Simulation summary

Formula & Space group & Case & Theory & Remark & Result & experimental value \\
\hline
scandium silver selenide (Sc2AgSe) & P63/mmc & elements: metals & r²SCAN & - & minimum anti-site pair energy 2.65 eV & - \\
B2 ScIr & Pm-3m & (211) surface & PBEsol & - & workfunction 3.6 eV & - \\
rubidium silver niobium selenide (Rb2AgNbSe4) & Fddd & - & r2SCAN+rVV10 & - & density 4.52 g/cm3; energy above the convex hull of competing phases -26 meV atom⁻¹; cohesive energy 3.88 eV/atom & - \\
Sb3S2 & R-3m & - & r2SCAN+rVV10 & - & ΔHf -0.1 eV/atom & - \\
lead titanium oxide (Pb3TiO5) & P4mm & - & HSE06 & - & calculated minimum direct band gap 2.51 eV; calculated band gap including spin-orbit coupling 2.06 eV; density 7.83 g/cm3; energy above the convex hull of competing phases 99 meV atom⁻¹ & - \\
intermetallic ScRuGa3 & Pm-3m & - & r²SCAN & - & density 7.36 g/cm3; energy above the convex hull of competing phases -29 meV atom⁻¹; cohesive energy 4.38 eV/atom; density of states at the Fermi level 0.26 per eV per atom & - \\
scandium zinc germanide (Sc2Zn16Ge) & R3m & (01-11)-oriented surface & r²SCAN & - & surface energy 1.1 J m⁻² & - \\
gallium hafnium nitride (Ga2Hf5N3) & R-3m & compare: mixture & LDA against the same mixture relaxed again & - & LDA decomposition energy (compound minus competing-phase mixture) 22 meV atom⁻¹ & - \\
Ba3In2(AsO4)4 & P21/c & neutral O vacancy & HSE06 & - & total magnetic moment change ΔM upon vacancy formation 0.00 Bohr magnetons & - \\
LaGeSe3 & P21/c & - & r²SCAN & - & bulk modulus B 43 GPa & - \\
tungsten oxide (WO3) & P4/nmm & - & r2SCAN+U+rVV10 & - & bulk modulus B 180 GPa & WO3 (P21/c): bulk modulus 27 GPa \\
intermetallic Zr7Pd3 & P63mc & (0001)-oriented surface & r²SCAN & - & surface energy 1.8 J m⁻² & - \\
intermetallic Cu4Be & I4/mmm & - & r²SCAN & - & net magnetic moment μ 0.0 μ_B/atom & - \\
gadolinium indium vanadium fluoride (Gd7InV8F48) & Fm-3m & - & r2SCAN+U & the magnetic order is undecided & net magnetic moment μ 0.5 μ_B/atom & - \\
GeSb2Se4 & R3m & - & vdW-DF-cx & - & atomic volume 25 Å³ per atom & - \\
Fe3Al2 & Fdd2 & (101) surface & the study of adsorption in BEEF-vdW (on RPBE's structures) & - & Bayesian error estimate σ for the adsorption energy of nitrogen (BEEF-vdW) 0.33 eV & - \\
calcium zinc germanide (Ca2Zn5Ge) & P21/m & - & r2SCAN+rVV10 & - & ΔHf -0.3 eV/atom & - \\
AlGeSe3 & R-3 & - & r2SCAN+D4 & - & atomic volume 23 Å³ per atom & - \\
intermetallic MnPt6Zn5 & Cmmm & (100)-oriented surface & r²SCAN & - & workfunction 4.7 eV & - \\
cobalt chromium oxide (CoCrO4) & Cmcm & - & HSE06 & - & calculated minimum direct band gap 2.73 eV; density 4.02 g/cm3; energy above the convex hull of competing phases 80 meV atom⁻¹ & CoCrO4 (phase not stated): density 4 g/cm³ (298 K) \\
ZrWMo & Imma & (010) surface & r²SCAN & - & surface energy 3.0 J m⁻² & - \\
BaZnO2 & Cmcm & - & r2SCAN, of the electrons alone, at long wavelengths & - & linear birefringence 0.086; refr. index 2.031 & - \\
LiTmCu4 & F-43m & (100) surface & r²SCAN & on (100), O next to Li and Tm, H to Cu and Tm & kinetic barrier to dissociation of surface-bound H2O with the r2SCAN meta-GGA 0.16 eV; H2O dissociated-state energy with the fragments next to each other (r2SCAN meta-GGA) -2.45 eV; energy of the H2O dissociation transition state with the r2SCAN functional -0.864 eV & - \\
LuY2O2Se2Br & I4mm & (001)-oriented surface & r²SCAN & - & surface energy 0.3 J m⁻² & - \\
Al5Sb3Te3 & Cm & - & HSE06 & - & calculated energy band gap 1.2 eV & - \\
Ag3AuGa & Pnma & - & r²SCAN & - & bulk modulus B 105 GPa & - \\
barium iridium oxide (Ba2IrO3) & Immm & face: (0 1 0) & r2SCAN, with faces that a learned potential relaxed and DFT didn't & - & E_form of a 5 nm particle from MLFF-relaxed slabs not re-relaxed in DFT -1.994 eV/atom & - \\
yttrium titanium nitride (Y4TiN4) & R-3m & - & r²SCAN & - & density 5.53 g/cm3; energy above the convex hull of competing phases 161 meV atom⁻¹; cohesive energy 6.09 eV/atom; density of states at the Fermi level 0.45 per eV per atom & - \\
zirconium nickel silicide (Zr2Ni3Si) & P63/mmc & (11-22)-oriented surface, spin-restricted & PBEsol & - & workfunction 4.1 eV & - \\
titanium tantalum silicide (TiTaSi) & Fddd & - & r²SCAN & - & net magnetic moment μ 0.0 μ_B/atom & - \\
tin germanide (SnGe3) & P-4m2 & - & r²SCAN & - & density 5.42 g/cm3; energy above the convex hull of competing phases 48 meV atom⁻¹; cohesive energy 3.68 eV/atom; density of states at the Fermi level 0.02 per eV per atom & - \\
antifluorite Li2O & - & (110)-oriented surface & r²SCAN & - & r²SCAN adsorption energy E_ads of molecularly adsorbed CH4 -0.12 eV & - \\